Calculations on a neutral oxygen monovacancy (4-fold site) in double perovskite Ba2EuNbO6 (I4/m) (30-atom cell, from the pure elements) with GGA-PBEsol yield a defect formation energy of 3.55 eV.